DFT results

Q: What does optB86b-vdW give for a parallel bilayer of HfSe2 on ZrSe2 midway between AbC AbC and AbC BcA stacking (sites lettered from the bottom, anions in capitals, strained to a common lattice) (remark: not checked against measurements; sensitive to the choice of valence shells)?
A: The ΔE relative to AbC AbC stacking is 32.70 meV per unit cell and the distance from the top atomic plane of the lower layer to the bottom atomic plane of the upper layer is 3.179 Å.

Q: What does rev-vdW-DF2 give for a parallel bilayer of SnSe2 on ZrSe2 midway between AbC AbC and AbC BcA stacking (sites lettered from the bottom, anions in capitals, strained to a common lattice) (remark: not checked against measurements; sensitive to the choice of valence shells)?
A: The ΔE relative to AbC AbC stacking is 27.11 meV per unit cell and the distance from the top atomic plane of the lower layer to the bottom atomic plane of the upper layer is 3.121 Å.